DFT-PBEsol run on B20 chromium monogermanide [#198] finished: E_form = -0.05 eV atom⁻¹
DFT (r2SCAN) run on Li3RhH4 [#63], Co atom occupying a Rh lattice site (Co_Rh), 1-in-8 replacement finished: substitutional energy = 1.46 eV